tetragonal ScAlO [P4/nmm] was studied in GGA-PBE, where its net magnetic moment equals 0.00 μB per atom.
Within r2SCAN+rVV10, cubic Cs$_{2}$AgAuCl$_{6}$ [Fm$\bar{3}$m] is found to have a net magnetic moment of 0.00 μB per atom.
rhombohedral K$_{2}$Mn$_{2}$O$_{3}$(SeO$_{3}$)$_{2}$ [R3m] was studied in r2SCAN+U, where its net magnetic moment equals 0.00 μB per atom.
Within r2SCAN+U, rhombohedral SrFe$_{2}$O$_{4}$ [R32] is found to have a net magnetic moment of 0.00 μB per atom.
Within GGA-PBE, rhombohedral Fe$_{3}$CoSi$_{4}$ [R3] is found to have a net magnetic moment of 0.32 μB per atom.
Cs2LuCrS4 [R-3m] was studied in r2SCAN+rVV10 (remark: the magnetic order is undecided), where its net magnetic moment equals 0.38 μB per atom.
PdTa2S6 [C2/m] was studied in r2SCAN+rVV10, where its net magnetic moment equals 0.00 μB per atom.
Within GGA-PBE, orthorhombic aluminum orthoniobate [Cmcm] is found to have a net magnetic moment of 0.00 μB per atom.
CdAlCl4 [P-1] was studied in r2SCAN+rVV10, where its net magnetic moment equals 0.00 μB per atom.
Within GGA-PBE, AlSbO4 [I41md] is found to have a net magnetic moment of 0.00 μB per atom.
NaAuSe [Cmcm] was studied in r2SCAN+rVV10, where its net magnetic moment equals 0.00 μB per atom.
trigonal SmAgTe$_{2}$ [P$\bar{3}$m1] was studied in HSEsol (remark: 4f moments left out), where its net magnetic moment equals 0.00 μB per atom.
Within r2SCAN+rVV10, rhombohedral Na$_{3}$SmBr$_{6}$ [R$\bar{3}$] (remark: 4f moments left out) is found to have a net magnetic moment of 0.00 μB per atom.
Within r²SCAN, monoclinic CeNbN$_{3}$ [P2$_{1}$/m] is found to have a net magnetic moment of 0.00 μB per atom.
hexagonal Ni$_{4}$MnO$_{5}$ [P6$_{3}$/mmc] was studied in r2SCAN+U, where its net magnetic moment equals 0.00 μB per atom.
rhombohedral CrMnAs [R$\bar{3}$m] was studied in r²SCAN, where its net magnetic moment equals 0.00 μB per atom.